First-principles data

r2SCAN predicts that an In atom (with a share of the trapped electrons; neighbours O at 2.09, 2.11, 2.14 and 2.45 Å; nearest metal In at 2.81 Å; 3.11 Å from the defect) at interstitial H (charge -1; as a hydroxyl; nearest metals Ga at 2.4 Å, In at 2.6 Å, Ga at 2.8 Å, In at 3.0 Å and In at 3.1 Å) in amorphous In-Ga oxide (In:Ga = 2:1) (remark: not checked against measurements; a learned potential made the glass; metals trap two of the electrons, and in HSE06 such forms are almost never as stable as charge +1; without the cell's charged background, about 0.2 eV higher per unit of positive charge; with the core hole its sign may differ) has an In 1s binding energy shift in the initial-state approximation, relative to the In mean in the pristine film of 0.22 eV and a ΔE<sub>B</sub>(In 1s, initial state) with respect to the same site in the defect-free cell of -0.23 eV.
r2SCAN predicts that an In atom (bonded to 5 O and 1 H; to 6 O without the defect; 1.87 Å from the defect) at an O vacancy holding two H (charge 0; as two H on metals; the missing O was bonded to 2 In and 1 Ga; nearest metals In at 1.8 Å, In at 2.1 Å, Ga at 2.9 Å, In at 3.2 Å and In at 3.5 Å) in amorphous indium gallium zinc oxide with an atomic ratio of In:Ga:Zn = 10:1:1 (remark: not checked against measurements; a learned potential made the glass; with the core hole its sign may differ) has an In 1s binding energy shift in the initial-state approximation, relative to the In mean in the pristine film of 0.07 eV and a ΔE<sub>B</sub>(In 1s, initial state) with respect to the same site in the defect-free cell of 0.02 eV.
r2SCAN gives an In atom (bonded to 6 O; to 5 O without the defect; 2.56 Å from the defect) at interstitial H (charge +1; as a hydroxyl; nearest metals In at 2.6 Å, Zn at 2.6 Å, In at 2.7 Å, In at 2.7 Å and In at 3.0 Å) in a-InZnO (In:Zn = 2:1) (remark: not checked against measurements; a learned potential made the glass; includes a lasting rearrangement of the glass; without the cell's charged background, about 0.2 eV higher per unit of positive charge; with the core hole its sign may differ) an In 1s binding energy shift in the initial-state approximation, relative to the In mean in the pristine film of 0.18 eV and a ΔE<sub>B</sub>(In 1s, initial state) with respect to the same site in the defect-free cell of -0.07 eV.
r2SCAN gives an In atom (bonded to 6 O; to 7 O without the defect; 2.44 Å from the defect) at an O vacancy holding one H (charge +1; as H on metal; the missing O was bonded to 4 In; nearest metals In at 2.0 Å, In at 2.2 Å, In at 2.4 Å, In at 2.6 Å and In at 3.3 Å) in a-InGaO (In:Ga = 3:1) (remark: not checked against measurements; a learned potential made the glass; without the cell's charged background, about 0.2 eV higher per unit of positive charge; with the core hole its sign may differ) an In 1s binding energy shift in the initial-state approximation, relative to the In mean in the pristine film of 0.05 eV and a ΔE<sub>B</sub>(In 1s, initial state) with respect to the same site in the defect-free cell of 0.19 eV.
r2SCAN gives an In atom (bonded to 5 O; to 6 O without the defect; 2.44 Å from the defect) at an O vacancy (charge +2; the missing O was bonded to 2 In and 2 Zn; nearest metals In at 2.4 Å, In at 2.4 Å, Zn at 2.6 Å, Zn at 3.4 Å and Zn at 3.5 Å) in amorphous indium gallium zinc oxide with an atomic ratio of In:Ga:Zn = 2:1:3 (remark: not checked against measurements; a learned potential made the glass; without the cell's charged background, about 0.2 eV higher per unit of positive charge; with the core hole its sign may differ) an In 1s binding energy shift in the initial-state approximation, relative to the In mean in the pristine film of 0.19 eV and a ΔE<sub>B</sub>(In 1s, initial state) with respect to the same site in the defect-free cell of 0.22 eV.
r2SCAN predicts that an In atom (bonded to 5 O; 3.97 Å from the defect) at an O vacancy with one H 2.2 Å away (charge -1; as H on metal; the missing O was bonded to 2 In and 1 Zn; the metals nearest to the vacant site are In at 1.6 Å, Zn at 1.7 Å, In at 2.4 Å, Ga at 3.3 Å and In at 3.5 Å) in amorphous indium gallium zinc oxide with an atomic ratio of In:Ga:Zn = 3:1:1 (remark: not checked against measurements; a learned potential made the glass; it may ionize in a larger cell; metals trap two of the electrons, and in HSE06 such forms are almost never as stable as charge +1; without the cell's charged background, about 0.2 eV higher per unit of positive charge; with the core hole its sign may differ) has an In 1s binding energy shift in the initial-state approximation, relative to the In mean in the pristine film of 0.11 eV and a ΔE<sub>B</sub>(In 1s, initial state) with respect to the same site in the defect-free cell of -0.01 eV.
r2SCAN gives an In atom (bonded to 6 O; 3.77 Å from the defect) at an O vacancy (charge +2; the missing O was bonded to 2 In and 2 Zn; nearest metals In at 2.1 Å, In at 2.2 Å, Zn at 2.4 Å, Zn at 2.7 Å and Zn at 3.3 Å) in a-InZnO (In:Zn = 1:1) (remark: not checked against measurements; a learned potential made the glass; without the cell's charged background, about 0.2 eV higher per unit of positive charge; with the core hole its sign may differ) an In 1s binding energy shift in the initial-state approximation, relative to the In mean in the pristine film of -0.25 eV and a ΔE<sub>B</sub>(In 1s, initial state) with respect to the same site in the defect-free cell of 0.17 eV.
r2SCAN predicts that an In atom (bonded to 6 O; 2.81 Å from the defect) at interstitial H (charge -1; as a hydroxyl; nearest metals In at 2.5 Å, In at 2.6 Å, In at 2.7 Å, In at 2.8 Å and In at 2.9 Å) in a-In<sub>2</sub>O<sub>3</sub> (remark: not checked against measurements; a learned potential made the glass; it may ionize in a larger cell; metals trap two of the electrons, and in HSE06 such forms are almost never as stable as charge +1; includes a lasting rearrangement of the glass; without the cell's charged background, about 0.2 eV higher per unit of positive charge; with the core hole its sign may differ) has an In 1s binding energy shift in the initial-state approximation, relative to the In mean in the pristine film of -0.26 eV and a ΔE<sub>B</sub>(In 1s, initial state) with respect to the same site in the defect-free cell of -0.07 eV.